r²SCAN gives MoPt<sub>2</sub> in I4/mmm a formation energy of -0.3 eV per atom.
r2SCAN+rVV10 predicts that La<sub>3</sub>NSe<sub>3</sub> in P2<sub>1</sub>/c has a formation energy of -2.2 eV per atom.